compound; system; theory; remark; result
amorphous SiO2 with 4.1 OH per nm²; "C atom (in a molecule with no bond to the surface; bonded to 2 H, O and C) of intact adsorbed SiMe3(OEt), coverage 0.69 per nm²"; r2SCAN on r2SCAN+rVV10 geometries; "one small patch, and a learned potential made the glass; the surface is metastable, as it has a lower form"; "atoms-in-molecules (AIM) charge on C in the ground state 0.52 e; atoms-in-molecules (AIM) charge on C with the core vacancy present and its charge counted -0.58 e; screening electrons gained by the adsorbate with the core hole (Bader count, which overstates charge transfer) 0.05"
amorphous HfO2 surface with OH at an areal density of 6.7 nm⁻²; "C atom (in C5H9O2; bonded to 4 C) of reacted tBuCOOH (split into C5H9O2 (on Hf) and H (on O)), coverage 0.84 per nm²"; r2SCAN on r2SCAN+rVV10 geometries; "one small patch, and a learned potential made the glass; other products may be lower"; "atoms-in-molecules (AIM) charge on C in the ground state 0.09 e; atoms-in-molecules (AIM) charge on C with the core vacancy present and its charge counted -0.99 e; screening electrons gained by the adsorbate with the core hole (Bader count, which overstates charge transfer) 0.11"
bare Ru(0001); C atom (bonded to H, O and 2 C) of intact adsorbed iPrOH, coverage 0.99 per nm²; r2SCAN on r2SCAN+rVV10 geometries; -; "atoms-in-molecules (AIM) charge on C in the ground state 0.46 e; atoms-in-molecules (AIM) charge on C with the core vacancy present and its charge counted -0.63 e; screening electrons gained by the adsorbate with the core hole (Bader count, which overstates charge transfer) 0.41"
F-covered Si(100)-p(2×1) with all dimers doubly occupied (one F per dimer Si); "C atom (bonded to 3 H and N; one of 2 alike) of intact adsorbed SiMe3(NMe2), coverage 0.85 per nm²"; r2SCAN on r2SCAN+rVV10 geometries; -; "atoms-in-molecules (AIM) charge on C in the ground state 0.26 e; atoms-in-molecules (AIM) charge on C with the core vacancy present and its charge counted -0.81 e; screening electrons gained by the adsorbate with the core hole (Bader count, which overstates charge transfer) 0.15"
clean Mo(110); "C atom (in C8H24N4Ta; bonded to 3 H and N; one of 8 alike) of reacted Ta(NMe2)5 (split into C8H24N4Ta (on Mo) and C2H6N (on Mo)), coverage 0.89 per nm²"; r2SCAN on r2SCAN+rVV10 geometries; other products may be lower; "atoms-in-molecules (AIM) charge on C in the ground state 0.44 e; spread of the C 1s initial-state shifts across like atoms (highest minus lowest) 1.14 eV"